First-principles data

## monoclinic Rb<sub>2</sub>Zn<sub>3</sub>O<sub>4</sub> [C2/c, no. 15], neutral Zn<sub>i</sub> center, 36-site supercell
RS-DDH results
calculated largest gap near E<sub>F</sub>: 3.779 eV
calculated energy gap between occupied and unoccupied states: 3.779 eV

## In2S2Se [I41md]
HSE06 results
calculated largest gap near E<sub>F</sub>: 2.709 eV
calculated energy gap between occupied and unoccupied states: 2.709 eV

## orpiment (arsenic(III) sulfide) [P2<sub>1</sub>/c, no. 14], Te<sub>S</sub> center (site 1 of 3), on 1 of 24 sublattice sites
rVV10 results
remark: doubtful: the cell isn't fully relaxed
calculated largest gap near E<sub>F</sub>: 1.515 eV
calculated energy gap between occupied and unoccupied states: 1.515 eV
measured: undoped As2S3 (monoclinic, P21/c): band gap = 2.5 eV

## monoclinic WMo<sub>3</sub>SSe<sub>7</sub> [Pm, no. 6], Fe<sub>Mo</sub> center (site 1 of 3), on 1 of 12 sublattice sites
evGW@r²SCAN results
remark: doubtful
calculated largest gap near E<sub>F</sub>: 0.759 eV
calculated energy gap between occupied and unoccupied states: 0.759 eV